compound, system, functional, remark, surface stress along the cell's 7.29 Å edge (positive if tensile) [N/m], surface stress perpendicular to the cell's 7.29 Å edge (positive if tensile) [N/m], magnitude of the shear surface stress along the cell's 7.29 Å edge [N/m]
unsupported (111) nanosheet comprising 3 cationic layers of m-Hf0.5Zr0.5O2 (P21/c), "hafnium and zirconium occupying alternate planes, 4 H2O added to each face of the 49 Å² cell", r2SCAN+rVV10, not checked against measurements, 1.23, -0.62, 0.39